{"formula": "MnCoSe2", "sg": "P-4m2", "xc": "rVV10", "remark": "doubtful", "bulk modulus [GPa]": 33}
{"formula": "In2AlNAs2", "sg": "P-3m1", "xc": "PET-OMAD-S (machine-learned potential)", "bulk modulus [GPa]": 91}
{"formula": "RuIn2", "sg": "P4/mmm", "xc": "HSE06 hybrid DFT", "bulk modulus [GPa]": 119}
{"formula": "Hf15Ru", "sg": "Pm-3m, no. 221", "xc": "PET-OMat-S (machine-learned potential)", "bulk modulus [GPa]": 95}
{"formula": "Ti3MoGa2", "sg": "Cmmm, no. 65", "xc": "r2SCAN meta-GGA", "bulk modulus [GPa]": 149}
{"formula": "Sc2NbSbO8", "sg": "Cmmm, no. 65", "xc": "DFT (PBEsol)", "bulk modulus [GPa]": 193}
{"formula": "Mo2NbW5", "sg": "Cmmm, no. 65", "xc": "PET-MAD-S 1.6 (machine-learned potential)", "bulk modulus [GPa]": 206}
{"formula": "Sn2CSi5", "sg": "Cmm2, no. 35", "xc": "SevenNet-0 (machine-learned potential)", "bulk modulus [GPa]": 79}
{"formula": "pyrite-type PbO2", "sg": "Pa-3", "experiment": "PbO2 (P42/mnm): bulk modulus 170 GPa", "xc": "DFT-LDA", "bulk modulus [GPa]": 153}
{"formula": "HgMg2ZnTe4", "sg": "Pmm2, no. 25", "xc": "DFT (PBEsol)", "bulk modulus [GPa]": 41}
{"formula": "GeBi2Sb2Te7", "sg": "P-3m1", "xc": "DFT-LDA", "bulk modulus [GPa]": 43}
{"formula": "SmIr3B", "sg": "Pm-3m", "xc": "DFT (PBEsol)", "bulk modulus [GPa]": 228}